Simulation summary

Calculations on an In atom (bonded to 5 O; to 6 O without the defect; 2.24 Å from the defect) at an O vacancy (charge +2; the missing O was bonded to 1 In, 2 Ga and 1 Zn; nearest metals In at 2.2 Å, Zn at 2.4 Å, Ga at 2.5 Å, Ga at 2.8 Å and In at 3.1 Å) in amorphous InGaZnO4 (cooled at 3 K/ps) with r²SCAN (remark: such values missed their lab check, which had only other elements; a learned potential made the glass) yield an indium-115 quadrupolar coupling C_Q of -195 MHz and an EFG asymmetry parameter η of 0.12.
Calculations on an In atom (bonded to 5 O; 3.27 Å from the defect) at interstitial H (charge +1; as a hydroxyl; nearest metals Zn at 2.5 Å, In at 2.6 Å, In at 2.7 Å, In at 2.9 Å and In at 3.2 Å) in a-InGaZnO (In:Ga:Zn = 2:1:1) with r²SCAN (remark: such values missed their lab check, which had only other elements; a learned potential made the glass; the sign means little, as η is near 1) yield an indium-115 quadrupolar coupling C_Q of 181 MHz and an EFG asymmetry parameter η of 0.97.
Calculations on an In atom (neighbours O at 2.07, 2.10, 2.13 and 2.22 Å; H at 1.94 Å; nearest metal In at 3.30 Å; 1.94 Å from the defect) at an O vacancy holding two H (charge +2; as one H on metal and a hydroxyl; the missing O was bonded to 4 In; nearest metals In at 2.0 Å, In at 2.1 Å, In at 2.7 Å, In at 2.8 Å and In at 3.8 Å) in non-crystalline In2O3 with LAK on r2SCAN geometries (remark: such values missed their lab check, which had only other elements; a learned potential made the glass) yield an indium-115 quadrupolar coupling C_Q of 242 MHz and an EFG asymmetry parameter η of 0.73.
With LAK on r2SCAN geometries, we obtain for an In atom (neighbours O at 2.08, 2.12, 2.18, 2.20, 2.23 and 2.37 Å; nearest metal Zn at 3.15 Å; 2.9 Å from the defect) at interstitial H (charge +1; as a hydroxyl; nearest metals In at 2.4 Å, In at 2.8 Å, In at 2.8 Å, In at 2.9 Å and Ga at 3.0 Å) in a-InGaZnO (In:Ga:Zn = 4:1:1) (remark: such values missed their lab check, which had only other elements; a learned potential made the glass) an indium-115 quadrupolar coupling C_Q of -221 MHz and an EFG asymmetry parameter η of 0.78.
With r²SCAN, we obtain for an In atom (with a share of the trapped electrons; neighbours O at 2.16, 2.19, 2.22, 2.25 and 2.43 Å; nearest metal In at 3.01 Å; 2.09 Å from the defect) at an O vacancy (charge 0; the missing O was bonded to 3 In; nearest metals In at 1.4 Å, In at 2.1 Å, In at 2.2 Å, In at 3.2 Å and In at 3.6 Å) in a-InGaZnO (In:Ga:Zn = 10:1:1) (remark: such values missed their lab check, which had only other elements; a learned potential made the glass) an indium-115 quadrupolar coupling C_Q of 145 MHz and an EFG asymmetry parameter η of 0.84.
Calculations on an In atom (bonded to 6 O at 2.09 to 2.44 Å) in a-InGaZnO (In:Ga:Zn = 5:1:6) (defect-free, melt-quenched sample 3) with r2SCAN with semicore states (remark: such values missed their lab check, which had only other elements; a learned potential made the glass; the sign means little, as η is near 1) yield an indium-115 quadrupolar coupling C_Q of 291 MHz.